crystal	symmetry	theory	net magnetic moment μ [μB/atom]
trigonal PtAu4H	P-3m1, trigonal	r2SCAN+D4	0.0
monoclinic V2O5	C2/m, monoclinic	r2SCAN+rVV10	0.0